First-principles data

According to HSE, monoclinic Na4MnNiCl8 (sodium manganese nickel chloride) (P2/m) has a largest local spin magnetic moment μ_spin of 4.494 Bohr magnetons.
According to HSE, rhombohedral TiBiFeRuO6 (R3) has a largest local spin magnetic moment μ_spin of 4.099 Bohr magnetons.
At the r2SCAN+rVV10 level, the (10-10) surface of hexagonal RbFeCl3 (rubidium iron chloride) (P63/mmc) (12.2 Å thick) shows a largest local spin magnetic moment μ_spin of 3.539 Bohr magnetons.
At the GGA-PBE level, tantalum replacing hafnium (TaHf) in monoclinic hafnium oxide (dopant: Ta, 25%) (remark: doubtful) shows a largest local spin magnetic moment μ_spin of 0.542 Bohr magnetons.
At the GGA-PBE level, a (10-10) slab of zinc oxide (t ≈ 14 Å, outermost Zn atoms replaced with Ni) shows a largest local spin magnetic moment μ_spin of 1.391 Bohr magnetons.
At the GGA-PBEsol level, rhombohedral cobalt carbonate (R-3c) (remark: not the ground state) shows a largest local spin magnetic moment μ_spin of 2.502 Bohr magnetons.
At the r²SCAN level, a neutral In vacancy in InAl3N4 (P3m1) (32-atom cell) shows a largest local spin magnetic moment μ_spin of 0.563 Bohr magnetons.
At the GGA-PBEsol level, hexagonal Na17CdSb6 (sodium cadmium antimonide) (P-62m) (remark: doubtful) shows a largest local spin magnetic moment μ_spin of 0.007 Bohr magnetons.
At the GGA-PBEsol level, tetragonal CeFeSi (cerium iron silicide) (P4/nmm) shows a largest local spin magnetic moment μ_spin of 0.116 Bohr magnetons.
According to vdW-DF-cx, cubic perovskite KNiF3 (Pm-3m) (remark: not the ground state) has a largest local spin magnetic moment μ_spin of 1.718 Bohr magnetons. In the lab, it shows an ordered moment of 2.2 μB (perovskite, for Ni).
According to GGA-PBEsol, rhombohedral FeNiHf2O6 (iron nickel hafnium oxide) (R3) has a largest local spin magnetic moment μ_spin of 3.657 Bohr magnetons.
At the WC level, orthorhombic Mg3CoSi2O8 (Pmc21) shows a largest local spin magnetic moment μ_spin of 2.537 Bohr magnetons.